DFT results

Within r²SCAN, the (0001) surface of rhombohedral YOF [R-3m] is found to have an ionisation energy of 6.73 eV.
The (110) surface of BaSnAs2 [I4/mcm] was studied in r²SCAN, where its ionisation energy equals 2.26 eV.
The (0001) surface of In2SbSe2 [P-3m1] was studied in r2SCAN+rVV10, where its ionisation energy equals 5.05 eV.
InGaTe2(010) surface [Pnnm] was studied in r²SCAN, where its ionisation energy equals 5.27 eV.
Within r²SCAN, TlMgB5O10(11-1) surface [P21/c] is found to have an ionisation energy of 6.08 eV.
Within r²SCAN, the (110) surface of Li3N [Pm-3n] is found to have an ionisation energy of 2.45 eV.
Within r²SCAN, a (100) slab of MgZnAlO2(BO3) [Pmc21] is found to have an ionisation energy of 6.26 eV.
NdCuO3(10-14) surface [R-3c] was studied in r2SCAN+U (remark: 4f levels left out), where its ionisation energy equals 6.14 eV.
The (001) surface of Cu2CdSiS4 [I-42m] was studied in r²SCAN, where its ionisation energy equals 5.11 eV.
Within r2SCAN+rVV10, the (01-1) surface of InVO4 [P-1] is found to have an ionisation energy of 7.14 eV.
The (100) surface of Cr3Mo2O12 [Pbcn] was studied in r²SCAN, where its ionisation energy equals 8.13 eV.
Li2HgSn2F12(11-20) surface [P312] was studied in r2SCAN+rVV10, where its ionisation energy equals 9.55 eV.